First-principles data

1. paratellurite (tellurium dioxide), bismuth on the tellurium site (Bi_Te), 1 in every 8 substituted: DFT (r2SCAN) cell length a 4.921 angstrom, lattice constant c 7.594 angstrom, average distance from the impurity site to the 4 nearest atoms 2.244 angstrom, relative change in mean atomic volume 1.669 %
2. CuPdIrTi in F-43m, no. 216, nickel on the iridium site (Ni_Ir), 1 in every 8 substituted: DFT (PBEsol) cell length a 6.020 angstrom, average distance from the impurity site to the 8 nearest atoms 2.562 angstrom, relative change in mean atomic volume -0.704 %
3. Al2NiTi in Cmcm, no. 63: DFT (r2SCAN) cell length a 3.964 angstrom, length of lattice vector b 9.239 angstrom, lattice constant c 6.257 angstrom, calculated density 4.653 g/cm³, mean nearest-neighbor separation 2.385 angstrom, shortest interatomic distance 2.358 angstrom
4. Ta2VRh in P42/mmc, W substituting for Ta, 1 in 16: DFT (r2SCAN) cell length a 5.062 angstrom, lattice constant c 4.948 angstrom, average distance from the impurity site to the 14 nearest atoms 2.905 angstrom, relative change in mean atomic volume -0.402 %
5. tin disulfide (SnS2) in Fd-3m, no. 227, silicon on the tin site (Si_Sn), dopant: Si, 25%: hybrid DFT (HSE06) cell length a 10.22 angstrom, average distance from the impurity site to the 6 nearest atoms 2.339 angstrom, relative change in mean atomic volume -5.967 %
6. sinoite (disilicon dinitride oxide), antimony on the oxygen site (Sb_O), dopant: Sb, 8.33%: hybrid DFT (HSE06) cell length a 9.053 angstrom, length of lattice vector b 5.512 angstrom, lattice constant c 4.855 angstrom, average distance from the impurity site to the 2 nearest atoms 2.426 angstrom, relative change in mean atomic volume 1.876 %
7. Zr8C5N3 in R-3m, no. 166, boron on the nitrogen site (B_N), 1 in every 6 substituted: DFT (r2SCAN) cell length a 6.627 angstrom, lattice constant c 16.22 angstrom, average distance from the impurity site to the 6 nearest atoms 2.362 angstrom, relative change in mean atomic volume 1.207 %
8. SrTa2O6 in Pnma, In substituting for Sr, 1 in 4: hybrid DFT (HSE06) cell length a 11.11 angstrom, length of lattice vector b 7.616 angstrom, lattice constant c 5.590 angstrom, average distance from the impurity site to the 8 nearest atoms 2.610 angstrom, relative change in mean atomic volume -0.386 %
9. TaNbN2 in P321, C substituting for N (next to 2 Nb and 3 Ta), 1 in 18: DFT (r2SCAN) cell length a 5.216 angstrom, lattice constant c 5.822 angstrom, average distance from the impurity site to the 5 nearest atoms 2.146 angstrom, relative change in mean atomic volume 0.272 %
10. LaLiIn5 in P4/mmm: DFT (PBEsol) cell length a 4.755 angstrom, lattice constant c 7.590 angstrom, calculated density 6.966 g/cm³, mean nearest-neighbor separation 2.952 angstrom, avg. distance from La to its 12 NNs 3.324 angstrom
11. TaHf2Se4Te2 in C2/m, no. 12: r2SCAN+D3(BJ) cell length a 14.39 angstrom, length of lattice vector b 3.727 angstrom, lattice constant c 9.394 angstrom, calculated density 7.779 g/cm³, mean nearest-neighbor separation 2.666 angstrom, conventional-cell β 110.0 °
12. FeCuSb, (100)-oriented film, approximately 8 Å thick: DFT (PBEsol) cell length a 3.846 angstrom, length of lattice vector b 6.200 angstrom, mean nearest-neighbor separation 2.510 angstrom, vertical distance between the top and bottom atoms 6.183 angstrom
13. ZnNiCaSr in R3m, no. 160: DFT (r2SCAN) cell length a 4.189 angstrom, lattice constant c 22.85 angstrom
14. Mg4CaGe3 in P4/mmm, no. 123: DFT (r2SCAN) cell length a 4.468 angstrom, lattice constant c 8.777 angstrom, calculated density 3.366 g/cm³, mean nearest-neighbor separation 2.748 angstrom, avg. distance from Ca to its 16 NNs 3.483 angstrom
15. RuMg2H4 in Cmcm, no. 63, iron on the ruthenium site (Fe_Ru), 1 in every 8 substituted: DFT (r2SCAN) cell length a 6.934 angstrom, length of lattice vector b 8.338 angstrom, lattice constant c 4.772 angstrom, average distance from the impurity site to the 4 nearest atoms 1.568 angstrom, relative change in mean atomic volume -1.190 %
16. ScPtGa in P31m, Cd substituting for Ga, 1 in 9: DFT (r2SCAN) cell length a 7.230 angstrom, lattice constant c 3.482 angstrom, average distance from the impurity site to the 10 nearest atoms 2.960 angstrom, relative change in mean atomic volume 1.230 %
17. tantalum dioxide (TaO2) in I41/a, no. 88: DFT (r2SCAN) cell length a 9.695 angstrom, lattice constant c 5.951 angstrom, calculated density 10.11 g/cm³, mean nearest-neighbor separation 1.970 angstrom, shortest interatomic distance 1.948 angstrom [observed: TaO2 (phase not stated): density 10 g/cm³ (tetragonal)]
18. 3R-calcium digermanide: DFT (r2SCAN) cell length a 3.974 angstrom, lattice constant c 15.74 angstrom, calculated density 4.290 g/cm³, mean nearest-neighbor separation 2.726 angstrom, shortest interatomic distance 2.543 angstrom
19. InZnPd4Sc2 in R-3m, no. 166, tantalum on the scandium site (Ta_Sc), 1 in every 8 substituted: DFT (r2SCAN) cell length a 4.533 angstrom, lattice constant c 22.32 angstrom, average distance from the impurity site to the 14 nearest atoms 2.931 angstrom, relative change in mean atomic volume -0.278 %
20. CrMoC2 in P-3m1, no. 164: DFT (r2SCAN) cell length a 5.663 angstrom, lattice constant c 5.451 angstrom
21. AuAgCs2Cl2Br4 in I4/mmm, no. 139, selenium on the chlorine site (Se_Cl), 1 in every 8 substituted: DFT (r2SCAN) cell length a 7.678 angstrom, lattice constant c 11.33 angstrom, average distance from the dopant atom to the nearest neighboring atom 2.421 angstrom, relative change in mean atomic volume 0.797 %
22. AgVF6 in C2/m: DFT (PBEsol) cell length a 9.547 angstrom, length of lattice vector b 5.857 angstrom, lattice constant c 5.544 angstrom, calculated density 3.562 g/cm³, mean nearest-neighbor separation 1.862 angstrom, conventional-cell β 124.9 °
23. Pb3Sn2S2Se3 in R3m, Bi substituting for S (next to 6 Pb), 1 in 8: DFT (r2SCAN) cell length a 4.271 angstrom, lattice constant c 52.65 angstrom, average distance from the impurity site to the 6 nearest atoms 3.109 angstrom, relative change in mean atomic volume 0.643 %
24. GeSb2SeTe3 in Cm, no. 8, indium on the germanium site (In_Ge) (next to 3 Te), 1 in every 6 substituted: rVV10 cell length a 7.434 angstrom, length of lattice vector b 4.309 angstrom, lattice constant c 27.61 angstrom, average distance from the impurity site to the 3 nearest atoms 2.988 angstrom, relative change in mean atomic volume 0.476 %
25. Au5Y3 in P-62m, no. 189: DFT (r2SCAN) cell length a 7.371 angstrom, lattice constant c 3.758 angstrom, calculated density 11.75 g/cm³, mean nearest-neighbor separation 2.933 angstrom, shortest interatomic distance 2.910 angstrom
26. Au2SrSiSe4 in I222, no. 23, antimony on the selenium site (Sb_Se), dopant: Sb, 6.25%: DFT (r2SCAN) cell length a 6.678 angstrom, length of lattice vector b 7.832 angstrom, lattice constant c 8.221 angstrom, average distance from the impurity site to the 2 nearest atoms 2.567 angstrom, relative change in mean atomic volume -0.055 %
27. Pt2B in P63/mmc, no. 194, selenium on the boron site (Se_B), 1 in every 8 substituted: DFT (r2SCAN) cell length a 3.041 angstrom, lattice constant c 10.11 angstrom, average distance from the impurity site to the 6 nearest atoms 2.395 angstrom, relative change in mean atomic volume 5.551 %
28. Y3Ag2Al7 in C2/m: DFT (r2SCAN) cell length a 9.588 angstrom, length of lattice vector b 5.533 angstrom, lattice constant c 9.319 angstrom
29. Zn2MgP2, (11-20)-oriented film, roughly 8 angstroms thick, using the ordered phase's crystallographic axes: DFT (PBEsol) cell length a 6.431 angstrom, length of lattice vector b 6.751 angstrom, mean nearest-neighbor separation 2.424 angstrom, vertical distance between the top and bottom atoms 6.124 angstrom
30. Sc3Te2Se2 in P-1, Y substituting for Sc (next to 3 Se and 3 Te), 1 in 12: DFT (r2SCAN) cell length a 3.949 angstrom, length of lattice vector b 6.850 angstrom, lattice constant c 7.064 angstrom, average distance from the impurity site to the 6 nearest atoms 2.924 angstrom, relative change in mean atomic volume 1.445 %
31. Al4CuRh5 in P4/mmm, no. 123: DFT (r2SCAN) cell length a 2.971 angstrom, lattice constant c 14.84 angstrom, calculated density 8.696 g/cm³, mean nearest-neighbor separation 2.542 angstrom, shortest interatomic distance 2.507 angstrom
32. Nb2ZnAl3 in P63/mmc: DFT (r2SCAN) cell length a 5.135 angstrom, lattice constant c 8.109 angstrom, calculated density 5.958 g/cm³, mean nearest-neighbor separation 2.652 angstrom, shortest interatomic distance 2.497 angstrom